Simulation summary

tetragonal ordered PbHf0.5Ti0.5O3 in P4mm by DFT-PBEsol -> density 9.151 g/cm³, mean distance to the nearest neighbour 2.039 Å, lattice constant a 5.628 Å, shortest distance from Pb to another atom 2.528 Å
Bi2Te3 in R-3m by DFT (LDA) -> calculated smallest direct gap 0.176 eV [measured: smallest direct gap = 0.18 eV]